Calculated properties

Calculations on interstitial O at the Σ27 35.4° asymmetric GB (1 -4 1)/(-11 -4 5) in fcc Ir (site ranked 88 of 123 from the most stable by a learned potential, 1.06 solute atoms per nm²) with RPBE (remark: not checked against measurements) yield a solute energy relative to that at its most favourable site in bulk Ir (negative values indicate a segregation tendency) of -0.06 eV.